DFT results

The reaction O-H* + In(acac)3 → O-In(acac)2* + Hacac (first ligand exchange) on hydroxylated (0001) surface of wurtzite-type ZnO, bearing 5.6 bridging OH groups per square nanometre (1.08 nm² cell) was studied in HSE06-D3(BJ)//r²SCAN+rVV10 (remark: r2SCAN+rVV10 missed its lab check on barriers; a higher saddle may lie on the way; crowded by its periodic images; the polar slab has an unscreened field), where its ΔE‡ (from the adsorbed state) equals 1.09 eV, its apparent activation energy (TS relative to the separated reactants) equals -1.88 eV and its reverse activation energy from the adsorbed products equals 0.09 eV.
P diffusion along the coherent interface of Rh(111) with Ru(0001) (matched at 1:1 surface cells, rotated by 0°, Ru strained by -0.6% and -0.6%) was studied in r²SCAN (remark: this method missed its lab check; an idealized interface), where its ΔE_sub of P relative to the most stable P state there equals 0.00 eV, its energy difference between the substitutional P–vacancy pair on Rh sites and the most stable state of P there equals 1.31 eV and its excess energy of interstitial or interstitialcy P over the most favorable P state there equals 0.94 eV.
Within r²SCAN+rVV10, B1-phase AlN with Ga occupying 16.7% and Gd occupying 16.7% of cation sites (stress-free, one quasi-random Al32Ga8Gd8N48 cell) is found to have a cell volume normalized per cation site of 19.66 Å^3.
Within PBEsol at r²SCAN's lattice, Si on La's site next to interstitial H in hexagonal La2O3 (P-3m1) (charge -2, C1 symmetry, local vibrational mode: the 2nd highest of 5) (remark: the structure may be metastable in r2SCAN) is found to have a vibrational frequency in the harmonic approximation of 865 cm⁻¹.